* amorphous Si₃N₄ with 4.3 NH₂ and 4.3 NH per 100 Å² of surface, reaction N-H* + AlCl3 → N-AlCl2* + HCl, 1.16 nm² cell: rev-vdW-DF2//r2SCAN+rVV10 (remark: r2SCAN+rVV10 missed its lab check on barriers; its edge-sharing tetrahedra may be unusually reactive; one patch of a glass that a learned potential made; the slab has a lower form) reaction barrier from the adsorbed state 1.00 eV, energy of the transition state with respect to the separated reactants -1.34 eV
* aminated monoclinic HfO2(001), with 3.8 bridging NH2 and 3.8 bridging OH per nm², reaction BuSH → SBu* + H* (by S-H scission; BuSH = butanethiol), 1.06 nm² cell: r2SCAN+rVV10 (remark: this method missed its lab check on barriers; the slab has a lower form) reaction barrier from the adsorbed state 0.26 eV, energy of the transition state with respect to the separated reactants -0.60 eV
* H-covered Si(111), reaction Si2H6(g) + H* → SiH3* + SiH4(g) (exchange with a surface group; the molecule's Si atom gives one of its own H atoms to the leaving group, and takes the surface's) at a surface Si atom, 1.15 nm² cell: HSE06-D3(BJ)//r2SCAN+rVV10 (remark: not checked against measurements; a higher saddle may lie on the way) energy barrier measured from the adsorbed state 1.73 eV, ETS − E(separated reactants) 1.38 eV, reverse barrier height with respect to the products in their adsorbed state 1.99 eV, Ea,overall incl. desorption (largest energy increase from any state to a later one) 1.73 eV
* otherwise H-covered 4H-SiC(0001) with bilayer steps, reaction BH3(g) → BH2* + H* (dissociative adsorption; BH2 goes to the C atom and H to the Si atom) at an atom of a step's edge and a top atom bonded to it (bare C and bare Si), 2.62 nm² cell: r2SCAN+rVV10 (remark: this method missed its lab check on barriers; no saddle was found; the barrier from the intact adsorbed state is unknown) Ea from the start of the path 0.00 eV
* methylated amorphous SiO2 (a model of SiOCH), with 2.8 Si-CH3 and 1.4 OH per nm², reaction CF3COOH → C2HO2F3(CH3)* (in which the surface's Si-C bond parts, with what it took from the surface in brackets), 1.45 nm² cell: ωB97M-V//r2SCAN+rVV10 (remark: r2SCAN+rVV10 missed its lab check on barriers; one patch of a glass that a learned potential made; the slab may have a lower form) reaction barrier from the adsorbed state 2.82 eV, energy of the transition state with respect to the separated reactants 2.03 eV
* amorphous Al2O3 with 7.2 OH per nm², reaction O-H* + BuCHCH2 → O-(BuCHCH2·H)* (BuCHCH2 = 1-hexene), 1.11 nm² cell: ωB97M-V//r2SCAN+rVV10 (remark: r2SCAN+rVV10 missed its lab check on barriers; one patch of a glass that a learned potential made; the slab has a lower form) reaction barrier from the adsorbed state 1.83 eV, energy of the transition state with respect to the separated reactants 1.05 eV
* uncovered Pd(111) surface, etch step SF6(g) → F (on 1 Pd) + F (on 3 Pd) + SF4 (on 1 Pd), where the SF4 is held only through its F, with no bond from its S to the surface (SF6 breaking its S-F bond), 1.05 nm² cell: r2SCAN+rVV10 (remark: not checked against measurements; r2SCAN+rVV10's magnetism here may be an artefact) energy barrier from the adsorbed state 0.76 eV, ETS − E_separated reactants 0.43 eV, reverse activation barrier, Ea,rev 1.30 eV, highest overall barrier between any state and a later state on the energy profile 0.76 eV
* H-passivated InP(001) with a 2×2 reconstruction, reaction CH3(g) + H* → CH4(g) (abstraction by a radical) at a surface P atom, one H on each dimer, 1.39 nm² cell: r2SCAN+rVV10 (remark: this method missed its lab check on barriers) energy barrier measured from the adsorbed state 0.02 eV, ETS − E(separated reactants) -0.10 eV, reverse barrier height with respect to the products in their adsorbed state 1.45 eV, Ea,overall incl. desorption (largest energy increase from any state to a later one) 0.20 eV
* Si(001)-(2×1) with all other surface sites capped by Cl, reaction H* + H* → H2(g) (recombinative desorption) at the two atoms of one dimer (Ge-H and Ge-H), 2.36 nm² cell: r2SCAN+rVV10 (remark: this method missed its lab check on barriers) activation energy 2.27 eV, reverse barrier height with respect to the products in their adsorbed state 0.81 eV
* Ru (0001), bare, reaction butanal → C4H7O* + H* (by C-H scission), 1.01 nm² cell: r2SCAN+rVV10 (remark: this method missed its lab check on barriers) reaction barrier from the adsorbed state 0.11 eV, energy of the transition state with respect to the separated reactants -1.56 eV
* O-terminated TiN(111) with 1 ML O on the sites of the next N layer and H on 1/3 of the O atoms, reaction O-H* + MoO2Br2 → O-MoOBr2(OH)*, 0.93 nm² cell: optB88-vdW//r2SCAN+rVV10 (remark: r2SCAN+rVV10 missed its lab check on barriers; crowded by its periodic images; the adsorbed molecule is an ion) reaction barrier from the adsorbed state 0.08 eV
* Ge(001)-(2×1) with all other surface sites capped by Cl, reaction BH3(g) → BH2* + H* (dissociative adsorption) at the two atoms of one dimer (bare Ge and bare Ge), 2.56 nm² cell: HSE06-D3(BJ)//r2SCAN+rVV10 with a ωB97M-V cluster correction (remark: r2SCAN+rVV10 missed its lab check on barriers) energy barrier measured from the adsorbed state -0.02 eV, ETS − E(separated reactants) -1.31 eV